Simulation summary

With r2SCAN, we obtain for the C_O defect (site 2 of 2) in Nb4O5 (P42/nmc, No. 137) (sublattice concentration 1/20) a unit-cell parameter a of 6.653 Å, a unit-cell edge length c of 4.849 Å, a mean dopant–neighbour distance over the 4 closest atoms of 2.088 Å and a per-atom volume change ΔV/V0 of 0.547 %.

Calculations on ordered Hg0.5Zn0.25Cd0.25S (Cm, No. 8) with PBEsol yield a unit-cell parameter a of 13.49 Å, a b-axis length of 4.041 Å, a unit-cell edge length c of 7.032 Å, a volumetric mass density of 6.218 g/cm^3, an average nearest-neighbor distance ⟨dNN⟩ of 2.428 Å and a lattice angle β of the conventional cell of 99.72 degrees.

Calculations on substitutional bismuth on the iridium site in tetragonal IrCs2Cl4Br2 (I4/mmm) (on 1 of 4 sublattice sites) with r2SCAN yield a unit-cell parameter a of 7.578 Å, a unit-cell edge length c of 10.19 Å, a mean dopant–neighbour distance over the 6 closest atoms of 2.733 Å and a per-atom volume change ΔV/V0 of 3.046 %.

With r2SCAN, we obtain for the S_O defect (site 1 of 3) in Sr2ZnO3 (Pnma, No. 62) (sublattice concentration 1/24) a unit-cell parameter a of 7.274 Å, a b-axis length of 3.523 Å, a unit-cell edge length c of 14.00 Å, a mean dopant–neighbour distance over the 2 closest atoms of 2.266 Å and a per-atom volume change ΔV/V0 of 2.400 %.

Calculations on In substituting for Tl (site 1 of 2) in Tl2HgGeBr6 (R3) (1 in 6) with PBEsol yield a unit-cell parameter a of 7.640 Å, a unit-cell edge length c of 18.85 Å, a mean dopant–neighbour distance over the 6 closest atoms of 3.291 Å and a per-atom volume change ΔV/V0 of -0.031 %.

With r2SCAN, we obtain for the Sr_Ca defect (8-fold site) in Ca3C3Cl2 (Cmcm, No. 63) (sublattice concentration 1/12) a unit-cell parameter a of 3.865 Å, a b-axis length of 13.47 Å, a unit-cell edge length c of 11.51 Å, a mean dopant–neighbour distance over the 8 closest atoms of 2.820 Å and a per-atom volume change ΔV/V0 of 1.332 %.

Calculations on TaNb2Fe8Al (P3m1, No. 156) with r2SCAN yield a unit-cell parameter a of 4.843 Å and a unit-cell edge length c of 7.866 Å.

With r2SCAN, we obtain for the Sn_W defect in WAlO4 (Cmmm, No. 65) (sublattice concentration 1/4) a unit-cell parameter a of 6.343 Å, a b-axis length of 6.566 Å, a unit-cell edge length c of 2.916 Å, a mean dopant–neighbour distance over the 6 closest atoms of 2.043 Å and a per-atom volume change ΔV/V0 of 1.856 %.

Calculations on Co3IrAl4 (Im-3m, No. 229) with PBEsol yield a unit-cell parameter a of 5.755 Å, a volumetric mass density of 8.310 g/cm^3, an average nearest-neighbor distance ⟨dNN⟩ of 2.492 Å and an average distance between Ir and its 8 nearest neighbours of 2.492 Å.

Calculations on ScFe2Al4 (I4/mmm, No. 139) with r2SCAN yield a unit-cell parameter a of 6.442 Å and a unit-cell edge length c of 5.003 Å.

Calculations on the Mn_Ti defect in Ti4Co7Ge6 (Im-3m, No. 229) (sublattice concentration 1/8) with PBEsol yield a unit-cell parameter a of 7.550 Å, a mean dopant–neighbour distance over the 12 closest atoms of 2.672 Å and a per-atom volume change ΔV/V0 of -0.369 %.

Calculations on the Li_Co defect in Co3Si (P63/mmc, No. 194) (sublattice concentration 1/18) with r2SCAN yield a unit-cell parameter a of 4.907 Å, a unit-cell edge length c of 3.910 Å, a mean dopant–neighbour distance over the 12 closest atoms of 2.441 Å and a per-atom volume change ΔV/V0 of 0.207 %.

With r2SCAN, we obtain for the N_Se defect in ScAsSe (Pnma, No. 62) (sublattice concentration 1/8) a unit-cell parameter a of 6.686 Å, a b-axis length of 3.587 Å, a unit-cell edge length c of 10.24 Å, a mean dopant–neighbour distance over the 7 closest atoms of 2.664 Å and a per-atom volume change ΔV/V0 of 3.373 %.

Calculations on the Ti_V defect in Rb2LiVF6 (Fm-3m, No. 225) (sublattice concentration 1/4) with r2SCAN yield a unit-cell parameter a of 8.193 Å, a mean dopant–neighbour distance over the 6 closest atoms of 1.898 Å and a per-atom volume change ΔV/V0 of 0.619 %.

With r2SCAN, we obtain for MgAu2AgAl2 (P-3m1) a unit-cell parameter a of 4.492 Å, a unit-cell edge length c of 5.750 Å, a volumetric mass density of 9.587 g/cm^3, an average nearest-neighbor distance ⟨dNN⟩ of 2.698 Å and a shortest nearest-neighbor distance of 2.610 Å.

Calculations on Bi substituting for Ge (site 8 of 12) in SnGe6Si (P3m1) (1 in 36) with r2SCAN yield a unit-cell parameter a of 4.088 Å, a mean dopant–neighbour distance over the 4 closest atoms of 2.800 Å and a per-atom volume change ΔV/V0 of 1.833 %.